N2_ads on nickel (111) by rev-vdW-DF2 → nearest surface Ni distance from adsorbate N 1.80 angstrom, d_N–N of the adsorbed species 1.12 angstrom
clean NiSi(010) with adsorbed NF3, face indexed in Pnma with b the shortest axis, coverage 0.89 per nm², intact by rev-vdW-DF2 (remark: may include a relaxation of the slab itself; the thin slab distorts; the surface is metastable, as it has a lower form; at best metastable, as a reacted form is lower in r2SCAN+rVV10) → minimum N-Ni distance between adsorbate N and surface Ni 1.99 angstrom
SiCl2N(C(CH3)(NCH(CH3)2))(CH(CH3)2) adsorbed on Ni-terminated δ-Ni2Si(100) (axes b < a < c) by rev-vdW-DF2 → nearest surface Ni distance from adsorbate N 2.01 angstrom, nearest surface Ni distance from adsorbate Si 2.23 angstrom, shortest adsorbate-surface Si-Si bond length 2.92 angstrom, nearest surface Ni distance from adsorbate Cl 2.28 angstrom, longest carbon-carbon bond length in the adsorbate 1.54 angstrom, longest C-N bond length in the adsorbate 1.50 angstrom
N2 adsorbate on a clean NiAl(110) substrate, coverage 1.08 per nm², intact by r²SCAN+rVV10 → minimum N-Ni distance between adsorbate N and surface Ni 1.84 angstrom, maximum change in N–N bond length upon adsorption 0.016 angstrom